Simulation summary

formula; symmetry; case; functional; remark; result
ZrGa2Al; I4/mmm; -; r2SCAN; -; E_f -0.5 eV atom⁻¹
Co5B2As; I4/mcm; -; r2SCAN; -; E_f -0.1 eV atom⁻¹
Ba2Cu2HfTe5; C2/m; -; r2SCAN; -; "crystal density 6.62 g/cc; ΔE vs. competing phases 45 meV/atom; E_coh per atom 4.10 eV atom⁻¹"
CuVO3; R3c; no spin; r2SCAN+U; -; computed VBM–CBM gap 0.6 eV
BaSc2O; Pm; -; r2SCAN; -; E_f -1.5 eV atom⁻¹
La2NiN; Cmcm; (1 3 0)-oriented surface, no spin; r2SCAN; -; specific surface energy 1.0 J m-2
CdBe3Te4; P-43m; hydrogen at an interstitial site (H_i); the study of a defect (r2SCAN+rVV10, against HSE06's band edges); -; E_f(defect) at EF = (EV + EC)/2 for the most favorable chemical potentials 1.42 eV
Mg3Sn5O13; P-1; (1 0 4)-oriented surface; r2SCAN; -; r2SCAN-calculated energy of nondissociative adsorption of CH4 -0.22 eV
KZn5V5O17(SO4); P1; -; r2SCANh; -; "computed Eg^dir 3.86 eV; crystal density 3.95 g/cc; ΔE vs. competing phases 58 meV/atom"
Ni5B2; C2/c; (1 1 -1)-oriented surface; r2SCAN; -; "E_ads(O) from r2SCAN -0.92 eV; E_ads(N) from r2SCAN -1.00 eV; E_ads(N) − E_ads(O) (r2SCAN) -0.08 eV"
KCu2PaSe4; C2/m; -; an optimally tuned hybrid (PBE-based); -; "tuned amount of Fock exchange in the short range 31.1 %; Wannier function spread (tuning orbital) 2.59 Å²"
NdBi2CuO4Cl2; I-4m2; -; HSE06; 4f moments left out; net magnetization 0.0 μB/atom